Compound	Symmetry	Method	Result
Pd₆AgAu₃In₂	Cm	hybrid DFT (HSE06)	E_form -0.46 eV atom⁻¹
Ca2PdCuP2	P-6m2	DFT (r2SCAN)	unit-cell edge length a 4.034 angstrom; lattice constant c 8.168 angstrom; crystal density 4.501 g cm⁻³; average nearest-neighbor distance 2.584 angstrom
Ga₄P₃N	Pm-3m	DFT-PBEsol	E_form 0.16 eV atom⁻¹
KAlO2	P63/mmc	DFT (r2SCAN)	static dielectric constant κ 9.1